DFT results

The (10-1) surface plane of ordered MgSnAs0.5P1.5 (C2, no. 5) was studied in r2SCAN+rVV10, where its surface energy per unit area equals 1.0 J m⁻². Within r2SCAN meta-GGA, the (001) surface plane of Ca-Ac compound Ca5Ac2 (I4/mmm, no. 139) is found to have a surface energy per unit area of 0.5 J m⁻².